First-principles data

Formula, Method, Remark, Bond dissociation energy D_0 [eV]
gas-phase dissociation Ti(NMe2)3(OSiH3) → Ti(NMe2)3 + SiH3O, r2SCAN-D4//ωB97X-D3(BJ), not checked against measurements, 5.38